Calculated properties

intermediate in the aqueous cleavage of the Ga-P bond of Ga(OH)2(H2O)-PH2 (a cluster model of GaP) by acid hydrolysis with H3O⁺, 3 further explicit waters, etchant at 1 mol/L, hydrolysis; at this point: with the bond whole and no new group other than water on the metal | ωB97M-V/SMD//B3LYP-D4 | Ga(central)–P(leaving) Wiberg index 0.66 | partial charge on the central Ga from IAO population analysis 1.26 e | intrinsic atomic orbital (IAO) charge of the departing phosphorus 0.30 e
third transition state for Ga–P bond cleavage in GaCl2(H2O)-PH2 (GaP cluster model) by HBr in water, 3 further explicit waters, etchant at 1 mol/L, its parts already together, a path on which the metal first binds the new group; at this point: Ga-P breaks | ωB97M-V/SMD//B3LYP-D4 | Ga(central)–P(leaving) Wiberg index 0.25 | partial charge on the central Ga from IAO population analysis 0.76 e | intrinsic atomic orbital (IAO) charge of the departing phosphorus 0.14 e
first intermediate in the aqueous oxidation of the Ga-P bond of GaCl2(H2O)-PH2 (a cluster model of GaP) by H2O2, 3 further explicit waters, etchant at 1 mol/L, multistep oxidation; at this point: with the bond whole and no new group other than water on the metal after the oxidant has split | ωB97M-V/SMD//B3LYP-D4 | Ga(central)–P(leaving) Wiberg index 0.76 | partial charge on the central Ga from IAO population analysis 0.80 e | intrinsic atomic orbital (IAO) charge of the departing phosphorus 0.94 e
the second transition state in the aqueous cleavage of the Ga-P bond of Ga(OH)2(H2O)-PH2 (a cluster model of GaP) by water, 6 further explicit waters, in pure water, hydrolysis; at this point: Ga-P breaks | ωB97M-V/SMD//B3LYP-D4 | Ga(central)–P(leaving) Wiberg index 0.20 | partial charge on the central Ga from IAO population analysis 1.31 e | intrinsic atomic orbital (IAO) charge of the departing phosphorus 0.12 e
intermediate in the aqueous cleavage of the Ga-P bond of Ga(OH)2(H2O)-PH2 (a cluster model of GaP) by water, 1 further explicit water, in pure water, hydrolysis; at this point: with the bond whole and no new group other than water on the metal | ωB97M-V/SMD//B3LYP-D4 | Ga(central)–P(leaving) Wiberg index 0.60 | partial charge on the central Ga from IAO population analysis 1.23 e | intrinsic atomic orbital (IAO) charge of the departing phosphorus 0.28 e